Calculated properties

## aqueous-phase hydrolysis of the Si-N linkage by H3O⁺ in the Si(NH2)3-NHSi(CH3)3 cluster representing SiCN, 3 additional explicit water molecules, 1 M etchant, associative mechanism
LC-ωPBE-D3(BJ)/SMD//B3LYP-D4 results
remark: this method missed its lab check; the vibrations don't confirm a saddle
free energy of the sixth transition state (Si-N bond breaking) relative to the isolated reactants at 25 °C: -36.8 kJ mol⁻¹

## H2SO4-assisted SiF3-NHSiH3 + H2O reaction (aqueous Si–N cleavage, silicon nitride cluster model), microsolvated by 3 additional H2O, c(preassociated etchant) = 1 mol/L, associative path
r2SCAN-D4/SMD//B3LYP-D4 results
remark: this method missed its lab check; no saddle was found, so a constrained structure stands in for it
free energy of the sixth transition state (Si-N bond breaking) relative to the isolated reactants at 25 °C: 11.1 kJ mol⁻¹

## the aqueous cleavage of the Si-N bond of Si(NH2)3-NHSiH3 (a cluster model of silicon nitride) by water (helped by H2SO4), 3 further explicit waters, etchant at 1 mol/L, its parts already together, associative path
LC-ωPBE-D3(BJ)/SMD//B3LYP-D4 results
remark: this method missed its lab check; the vibrations don't confirm a saddle
Gibbs energy of the sixth transition state relative to the separated reactants (H transfer, 25 °C): -92.6 kJ/mol

## H3PO4-assisted hydrolysis of the Si–N bond in SiH2(NH2)-NHSiH3 (a cluster model of H-rich nitride or polysilazane) in aqueous solution, 3 additional explicit water molecules, 1 M etchant, associative mechanism
r2SCAN-D4/SMD//B3LYP-D4 results
remark: this method missed its lab check; no saddle was found, so a constrained structure stands in for it
free energy of the sixth transition state (Si-N bond breaking) relative to the isolated reactants at 25 °C: -12.0 kJ mol⁻¹

## breaking of the Si-N bond by NH2O⁻(aq) in SiN_x modeled as the cluster SiF3-N(SiH3)2, 3 additional explicit water molecules, 1 M etchant, associative mechanism
r2SCAN-D4/SMD//B3LYP-D4 results
remark: this method missed its lab check; in ωB97M-V/SMD it lies below a neighboring minimum, so is no barrier from that side
free energy of the sixth transition state (Si-N bond breaking) relative to the isolated reactants at 25 °C: -62.5 kJ mol⁻¹